Formula, Space group, Theory, Remark, "E_mix (ref. Ta3Nb4VN8 and Ta3Nb4VC8, both Cm) [meV/atom]"
Ta3Nb4VC6N2, Cm, RPBE, doubtful: it includes the strain energy of another functional's geometry, -8.451